TASK on r2SCAN geometries gives BP (F-43m) with Si on 3.12% of the P sites (1.3×10²¹ cm⁻³) (periodic array of neutral dopants, at the undoped r2SCAN lattice, no spin-orbit coupling) (remark: not checked against measurements) a ratio of doped to pristine band group velocity at the Fermi level, with supercell folding corrected for of 0.97, a spectral weight of the unfolded band at the Fermi surface of 91 %, a Si contribution to the band at the Fermi level of 4.1 % and a contribution of the replaced host atom to the band at the Fermi surface before doping of 1.8 %.